Os5V4Mg (#123)
functional: DFT (r2SCAN)
K0: 246 GPa

CuGdS2 (#14)
functional: DFT (r2SCAN)
K0: 84 GPa

Fe2CoB2 (Cmmm)
functional: DFT (r2SCAN)
bandwidth of hyperbolic dispersion: 0.00 eV
CIELAB chroma: 1
L* value: 74
color coordinate a*: -1
b* component in CIE L*a*b* color space: 1
minimum plasma energy over polarizations: 4.65 eV

TaFeMnMgO6 (#146)
functional: r²SCAN+U
net magnetization: 0.0 μB/atom